Simulation summary

- EuY2Se4 (Pnma): r²SCAN+rVV10 electron band mass 0.59 m_e
- Y2NiB4O10 (P21/c): r²SCAN+U formation energy from the elements -3.0 eV atom⁻¹